Computed values

We ran DFT-PBEsol on the band of the wag of NH2 bonded to Hf and Si (mixed with the twist of NH2 bonded to Hf and Si; the 2nd highest in wavenumber of 4 such; one mode per cell) at the reacting site after the step N-H* + HfBr4 → N-HfBr3* + HBr on β-Si3N4(0001) with 6.0 NH2 and 6.0 NH per nm² (1.5 nm² cell) (remark: not checked against measurements; the product may have lower forms; rough, from few k-points) and found that its infrared intensity (per cell, summed over both in-plane directions) is 320 km/mol.
We ran rev-vdW-DF2 on the band of the Mo-O stretch of O bonded to C and three Mo (the higher in wavenumber of 2 such; one mode per cell) at the reacting site before the step OMe* → H2C=O* + H* (earlier: OMe is adsorbed alone) on clean Mo(110) surface (1.1 nm² supercell) (remark: not checked against measurements) and found that its infrared intensity (per cell, field normal to the surface) is 0.0 km/mol.
When the band of the O-H stretch of OH bonded to Si (one mode per cell) at the reacting site after the step O-H* + HfCl4 → O-HfCl3* + HCl on α-quartz SiO2(10-10) with 7.6 vicinal silanols per nm² (1.3 nm² cell) is calculated with DFT-PBEsol (remark: not checked against measurements; the product may have lower forms), the infrared intensity (per cell, field normal to the surface) is 44 km/mol.
We ran r²SCAN+rVV10 on the band of the rock of CH3 bonded to Al (the lower in wavenumber of 2 such; 2 modes per cell) at the reacting site before the step O-H* + O-AlMe2* → (O)2AlMe* + CH4 (earlier: AlMe3 monomer binds at O-H and loses Me as CH4) on amorphous InGaZnO4 with 6.9 OH per nm² (1.2 nm² cell) (remark: not checked against measurements; one small patch, and a learned potential made the glass; noisy force constants) and found that its infrared intensity (per cell, field normal to the surface) is 7.1 km/mol.
When the band of the bend of OH bonded to two Hf (the 2nd highest in wavenumber of 4 such; one mode per cell) at the reacting site after the step O-H* + MoO2Cl2 → O-MoO2Cl* + HCl on a-HfO$_2$ terminated by OH at an areal density of 6.7 nm⁻² (1.2 nm² supercell) is calculated with rev-vdW-DF2 (remark: not checked against measurements; one small patch, and a learned potential made the glass; the product may have lower forms), the infrared intensity (per cell, field normal to the surface) is 3.6 km/mol.
When the band of the scissor of GeH2 bonded to two Ge (one mode per cell) at the reacting site after the step Ge2H6(g) → Ge2H5* + H* (at the two atoms of one dimer (bare Si and bare Ge)) on Si(001)-2×1 with all other surface sites capped by H (2.4 nm² supercell) is calculated with r²SCAN+rVV10 (remark: not checked against measurements; the product may have lower forms), the infrared intensity (per cell, field normal to the surface) is 25 km/mol.
We ran r²SCAN+rVV10 on the band of the bend of OH bonded to two Al and Ti (the 2nd highest in wavenumber of 4 such; one mode per cell) at the reacting site after the step O-SiMe3* + TiCl4 → O-TiCl3* + SiMe3Cl (earlier: SiMe3(NMe2) binds at O-H and loses NMe2 as HNMe2) on hydroxylated α-Al2O3(0001), with 15.3 bridging OH per nm² (1.4 nm² cell) (remark: not checked against measurements; the product may have lower forms) and found that its infrared intensity (per cell, field normal to the surface) is 49 km/mol.
We ran DFT-PBEsol on the band of the symmetric In-C stretch of CH3 bonded to In (one mode per cell) at the reacting site after the step InMe3 → InMe2* + Me* on bare Ru(0001) (1.0 nm² cell) (remark: not checked against measurements; the product may have lower forms) and found that its infrared intensity (per cell, field normal to the surface) is 3.4 km/mol.